Calculated properties

We ran PBEsol on rescaled r2SCAN geometries on F diffusing interstitially in PtAl2 [Fm-3m, cubic] (remark: not checked against measurements; the lowest interstitial has a host atom off its site, which may take a high barrier to reach; in the undisturbed crystal it would dissolve less, bind to vacancies more strongly and perhaps move faster; an unconverged hop may be higher; reaching this path from the most stable site may cost more) and found that its migration energy for three-dimensional diffusion excluding zero-point energy is 0.66 eV and its activation energy for three-dimensional migration including r2SCAN zero-point energy is 0.65 eV.
When I diffusing interstitially in TiAl3 [I4/mmm, tetragonal] (at the energy minimum I displaces one Al atom and sits on its lattice site) is calculated with RPBE on rescaled r2SCAN geometries (remark: not checked against measurements; the lowest interstitial has a host atom off its site, which may take a high barrier to reach; a lower, broken-up form of the interstitial isn't counted; the small cell strains the saddle, raising its energy; a lower path may have been missed; reaching this path from the most stable site may cost more), the migration energy for three-dimensional diffusion excluding zero-point energy is 2.11 eV and the activation energy for three-dimensional migration including r2SCAN zero-point energy is 2.10 eV.
When S diffusing interstitially in RuO2 [P42/mnm, tetragonal] is calculated with PBEsol on rescaled r2SCAN geometries (remark: not checked against measurements; run without spin, though r2SCAN would give the crystal moments; a lower path may have been missed), the migration energy for three-dimensional diffusion excluding zero-point energy is 1.09 eV and the activation energy for three-dimensional migration including r2SCAN zero-point energy is 1.02 eV.
When C diffusing interstitially in NiSi [Pnma, orthorhombic] is calculated with r2SCAN+rVV10 on rescaled r2SCAN geometries (remark: not checked against measurements; one hop wasn't confirmed by a DFT saddle, so a barrier may be higher; reaching this path from the most stable site may cost more), the migration energy for three-dimensional diffusion excluding zero-point energy is 1.13 eV and the activation energy for three-dimensional migration including r2SCAN zero-point energy is 1.08 eV.
We ran DFT (r2SCAN) on F diffusing interstitially in Nb [Im-3m, cubic] (remark: not checked against measurements) and found that its migration energy for three-dimensional diffusion excluding zero-point energy is 0.58 eV and its zero-point-corrected energy barrier to three-dimensional migration is 0.57 eV.
We ran r2SCAN+rVV10 on rescaled r2SCAN geometries on Cl diffusing interstitially in HfC [Fm-3m, cubic] (at the energy minimum Cl displaces one C atom and sits on its lattice site) (remark: not checked against measurements; a lower path may have been missed) and found that its migration energy for three-dimensional diffusion excluding zero-point energy is 5.39 eV and its activation energy for three-dimensional migration including r2SCAN zero-point energy is 5.39 eV.
When N diffusing interstitially in Ta2C [P-3m1, trigonal] is calculated with PBEsol on rescaled r2SCAN geometries (remark: not checked against measurements), the migration energy for three-dimensional diffusion excluding zero-point energy is 3.91 eV and the activation energy for three-dimensional migration including r2SCAN zero-point energy is 3.89 eV.
We ran RPBE on He diffusing interstitially in Co [P63/mmc, hexagonal] (spin-polarized, FM order) (remark: not checked against measurements) and found that its migration energy for three-dimensional diffusion excluding zero-point energy is 0.15 eV and its zero-point-corrected energy barrier to three-dimensional migration is 0.13 eV.
When B diffusing interstitially in AuAl2 [Fm-3m, cubic] (at the energy minimum B displaces one Au atom and sits on its lattice site) is calculated with r2SCAN+rVV10 on rescaled r2SCAN geometries (remark: not checked against measurements; the lowest interstitial has a host atom off its site, which may take a high barrier to reach; the barrier differs much at the rougher settings that chose the path), the migration energy for three-dimensional diffusion excluding zero-point energy is 0.64 eV and the activation energy for three-dimensional migration including r2SCAN zero-point energy is 0.62 eV.
We ran PBEsol on rescaled r2SCAN geometries on He migration by the interstitial mechanism in IrAl [Pm-3m] (remark: not checked against measurements; the real crystal is probably full of vacancies, unlike this ideal one) and found that its migration energy for three-dimensional diffusion excluding zero-point energy is 0.88 eV and its activation energy for three-dimensional migration including r2SCAN zero-point energy is 0.81 eV.
When N migration by the interstitial mechanism in W2C [P-31m] (at rest N takes a site of C and pushes that atom out) is calculated with RPBE on rescaled r2SCAN geometries (remark: not checked against measurements; the lowest interstitial has a host atom off its site, which may take a high barrier to reach; in the undisturbed crystal it would dissolve less, bind to vacancies more strongly and perhaps move faster; reaching this path from the most stable site may cost more), the migration energy for three-dimensional diffusion excluding zero-point energy is 1.96 eV and the activation energy for three-dimensional migration including r2SCAN zero-point energy is 1.94 eV.
When Br diffusing interstitially in Ni2Si [Pnma, orthorhombic] (at the energy minimum Br displaces one Si atom and sits on its lattice site) is calculated with PBEsol on rescaled r2SCAN geometries (remark: not checked against measurements; the whole cell distorts with the interstitial, so it may depend much on the cell's size; the small cell strains the interstitial, raising its energy; the small cell strains the saddle, raising its energy; the whole cell distorts at a saddle, so it may depend much on the cell's size; an unconverged hop may be higher; a lower path may have been missed), the migration energy for three-dimensional diffusion excluding zero-point energy is 0.89 eV and the activation energy for three-dimensional migration including r2SCAN zero-point energy is 0.88 eV.